Within DFT-HSE06, tetragonal Ti2Al intermetallic [No. 140] is found to have a density of electronic states g(E) within roughly 0.2 eV on either side of the Fermi level of 0.631 states/eV per atom. Within rev-vdW-DF2, rhombohedral Ge4SSeTe2 [No. 160] is found to have an E_form of -0.1 eV atom⁻¹. Within DFT-r2SCAN, trigonal Al3GaAs2Sb2 [No. 156] is found to have an average volume per atom of 26 Å³ per atom. TiAl2 [P63/mmc] (on the lattice of ScAl2) was studied in vdW-DF-cx (remark: doubtful: the average over energy may be far from the value at the Fermi level itself, and can even change the other way), where its density of electronic states g(E) within roughly 0.4 eV on either side of the Fermi level equals 0.594 states/eV per atom. Within DFT-r2SCAN, zinc metagermanate ilmenite (biaxially strained by -1.2% in the (0001) plane) is found to have an average volume per atom of 10 Å³ per atom. monoclinic Mo4SSe5Te2 [No. 6] was studied in r2SCAN+rVV10, where its average bond length from Mo to its 6 closest atoms equals 2.563 Å. Within DFT-r2SCAN, triclinic Sb3AsN4O4 [No. 1] is found to have an average bond length from As to its 4 closest atoms of 1.749 Å. Within DFT-r2SCAN, monoclinic LuSbO4 [No. 13] is found to have an E_form of -2.6 eV atom⁻¹. tetragonal Hf2CrIn intermetallic [No. 123] (+0.8% [100] uniaxial strain) was studied in PET-OMat-S (machine-learned potential) (remark: without LO-TO splitting), where its highest optical phonon frequency at Γ equals 196 cm^-1. monoclinic Cd2Hg2Se3Te [No. 6] (biaxially strained by -1.5% in the (100) plane) was studied in PET-OMAD-S+D3(BJ) (machine-learned potential), where its average volume per atom equals 28 Å³ per atom. Within DFT-PBEsol, monoclinic indium aluminum oxide (InAlO3) [No. 11] is found to have an E_form of -2.4 eV atom⁻¹. Within DFT-PBEsol, monoclinic lead tin zinc selenide (PbSn2ZnSe4) [No. 8] is found to have a CBM effective mass of 0.22 mₑ. LaPdPb2Si [I4mm] was studied in TM, where its density of electronic states g(E) within roughly 0.2 eV on either side of the Fermi level equals 0.304 states/eV per atom. In the lab, F2 (solid) at ambient pressure shows a density of 1.9 g/cm³. monoclinic fluorine (F) [No. 12] (1.5 GPa) was studied in r2SCAN+D3(BJ) (remark: doubtful), where its unit-cell edge length a equals 5.026 Å, its b equals 2.943 Å, its unit cell dimension c equals 3.748 Å, its theoretical density equals 2.527 g/cm³, its average nearest-neighbor distance equals 1.398 Å and its minimum distance from F to its nearest neighbors equals 1.398 Å. orthorhombic hafnium molybdenum nitride (HfMoN2) [No. 58] was studied in OFR2 (remark: doubtful: it includes the strain energy of another functional's geometry), where its E_form equals -1.2 eV atom⁻¹. CaMg2P2 [P-3m1] (-3.6% uniaxial strain along [0001], other dimensions held) was studied in DFT-PBEsol, where its ΔE vs. the undeformed cell equals 8.932 meV per atom and its uniaxial stress (tension positive) equals -3.765 GPa. Within DFT-r2SCAN, Zr6NiGa2 [P-62m] is found to have an average volume per atom of 20 Å³ per atom. rhombohedral scandium aluminum nitride (ScAlN2) [No. 160] (6 GPa) was studied in DFT-PBEsol, where its average volume per atom equals 12 Å³ per atom. LaMn2Ga2C [P4/mmm] was studied in MACE-MPA-0 (machine-learned potential), where its largest normal-mode wavenumber at the simulation cell's Brillouin-zone center equals 517.3 cm^-1. Within PET-OMat-S (machine-learned potential), cubic lithium scandium nickel silicide (LiScNiSi) [No. 216] is found to have an average volume per atom of 13 Å³ per atom. orthorhombic Ca3SrTe2S2 [No. 65] was studied in DFT-r2SCAN, where its ε∞ (isotropic average) equals 5.167 and its long-wavelength refractive index n∞ averaged over polarisation directions equals 2.273. Within vdW-DF, trigonal ReNbSe2Te2 [No. 156] is found to have a density of electronic states g(E) within roughly 0.2 eV on either side of the Fermi level of 0.936 states/eV per atom and a largest on-site spin moment of 0.025 Bohr magnetons. tetragonal AlBN2 [No. 115] (-1.5% [100] uniaxial strain) was studied in DFT-PBEsol, where its ΔE vs. the undeformed cell equals 3.097 meV per atom and its uniaxial stress (tension positive) equals -8.239 GPa. Within DFT-PBEsol, hexagonal MoAl5 intermetallic [No. 189] is found to have a room-temperature resistivity of 31 μΩ cm.